First-principles data

Q: What does rev-vdW-DF2//r2SCAN+rVV10 give for the reaction [C4H7O2]* + HfCl4 → Cl* + [C4H7O2]HfCl3 at a full inhibitor layer of butanoic acid (bound by nPrCOOH + OH* → C4H7O2* + H2O; 3.4 per nm²), less one molecule per cell, on amorphous SiO2 with 4.1 OH per nm² (1.45 nm² cell) (remark: not checked against measurements; a higher saddle may lie on the way; an unconfirmed saddle; one patch of a glass that a learned potential made; the slab has a lower form)?
A: The transition-state energy referenced to the reactants at infinite separation is 0.24 eV and the activation energy Ea referenced to the adsorbed state is 1.77 eV.